Computed values

At the hybrid DFT (HSE06) level, AgCuGaAlTe4 (I-4) shows a mean atomic volume of 29 Å^3/atom. According to DFT (r2SCAN), Zr8Cu3N12 (R-3m) (remark: the magnetic order is undecided) has a largest site-resolved magnetic moment of 0.13 Bohr magnetons, a saturation magnetic polarisation J_s of 0.03 T, a magnitude of the spin polarisation P at the Fermi energy of 75 % and a FM stabilisation energy against the most favourable competing order of 4 meV per magnetic atom. According to r2SCAN+rVV10, the (010) surface of Rb2CrSe3 (C2/m) has a surface energy γ of 0.3 J/m2. At the DFT (r2SCAN) level, SnPb2O6 (P4_2/mnm) shows a shear modulus of elasticity of 64 GPa and a Young's modulus of elasticity of 169 GPa. According to r2SCAN+rVV10, Al2RbCs2AsSe3 (Pmn2_1) has a density of 3.91 g/cm3, a formation energy ΔE_cp relative to the most competing phases of 154 meV per atom and an E_coh per atom of 3.42 eV/atom. According to DFT (r2SCAN), a neutral oxygen monovacancy in Ir2La2O7 (Pnnm) has a net moment change per monovacancy (ΔM_vac) of 0.16 Bohr magnetons. At the DFT (r2SCAN) level, the SrO (11-216) surface (P6_3/mmc) (remark: on (1 1 −2 16), C next to Sr, H to O) shows an E_ads(dissociated CH4, adjacent fragments, r2SCAN) of -0.02 eV. At the DFT (r2SCAN) level, HfGeO4 (P2/c) shows a net magnetic moment μ of 0.0 μ_B/atom. According to HSEsol, Be7Cu16PbGe7SiTe32 (P1) has a mean atomic volume of 25 Å^3/atom. At the hybrid DFT (HSE06) level, AlInZnO4 (Cmcm) shows a calculated bandgap of 3.4 eV. According to DFT (r2SCAN), the (10-14) surface of ZrTiC2 (R-3m) has an E_vac − E_F of 4.3 eV. According to DFT (r2SCAN), ordered W0.75Mo0.25C (P-6m2) has a shear modulus of elasticity of 282 GPa and a Young's modulus of elasticity of 683 GPa. According to r2SCAN+rVV10, BeCdTe2 (Pmc2_1) has a net magnetic moment μ of 0.0 μ_B/atom. At the DFT (r2SCAN) level, TiRuIrAl (Pmma) shows a heat of formation of -1.0 eV/atom. According to r2SCAN+rVV10, rock-salt SnSe (Fm-3m) has a heat of formation of -0.4 eV/atom. In the lab, SnSe (Pnma) shows a formation enthalpy of -88.7 kJ/mol. According to DFT (r2SCAN), HfCaN2 (R-3m) has a mean atomic volume of 13 Å^3/atom.